PaIr₃(110)/Cu₂GeSe₃(010) by r2SCAN+rVV10 -> minimum interfacial distance 2.39 Å, interface dipole potential step ΔV -0.195 eV
YGe(001)/InPO₄(011) by r2SCAN+rVV10 -> minimum interfacial distance 2.16 Å, interface dipole potential step ΔV -2.20 eV
GeS(100)/Si₂N₂O(100), coincidence cell 2 by r2SCAN+rVV10 -> minimum interfacial distance 1.80 Å
ScB₂(101̄1)/Y₃Al₅O₁₂(110) by r2SCAN+rVV10 -> minimum interfacial distance 1.51 Å